DFT results

compound, system, functional, remark, length of the new Ga-F bond in the product [Å], length of the new O-H bond in the product [Å]
β-Ga₂O₃(010) fluorinated to 2.9 terminal F and 8.7 bridging F per nm², "etch step *GaF3 + *O + HF(g) + H2O(g) → *GaF3-F + *O-H + H2O(g) (HF splitting its H-F bond over GaF3 and O, with H2O as the proton's relay), 1.37 nm² cell", r2SCAN+rVV10, "the surface is metastable, as it has a lower form", 1.75, 0.98